{"formula": "ruthenium", "sg": "#194", "case": "Al_Ru + B_i defect complex, 96 atoms in the defect-free supercell", "xc": "RPBE on rescaled r2SCAN geometries", "remark": "not checked against measurements; the interaction reaches far, so further shells and periodic images may matter", "binding energy of the lowest-energy configuration found (positive = attractive) [eV]": 0.120}
{"formula": "one H atom on free-standing monolayer h-BN with a six-atom hole (one ring) whose 6 rim atoms each carry one H", "xc": "rev-vdW-DF2 on r2SCAN+rVV10 geometries", "remark": "barely checked against measurements", "E_b (most stable site, vs. free atom, positive when bound) [eV]": 0.65, "deepest-site energy with respect to half a H2 molecule [eV]": 1.78, "ΔE_trap at the deepest site (relative to a pristine-sheet adatom, negative if trapped) [eV]": -0.57}